Computed values

[PET-OMat-S (machine-learned potential)] Mo4AlSe8 [F-43m, cubic], initial space group Imm2 (remark: doubtful: the cell's symmetry or starting geometry may have kept it from a lower structure): energy of formation = -0.65 eV/atom
[GGA-PBEsol] Ir4CoAl3 [P3m1, trigonal]: energy of formation = -0.39 eV/atom